Within DFT (r2SCAN), Ca₂Ga₂SiO₆(OH)₂ [I4̄2m, no. 121] is found to have a nearest-neighbour bond length d(H–O) of 0.96 Å, a nearest-neighbour bond length d(Si–O) of 1.63 Å, a nearest-neighbour bond length d(Ga–O) of 1.82 Å and a nearest-neighbour bond length d(Ca–O) of 2.30 Å.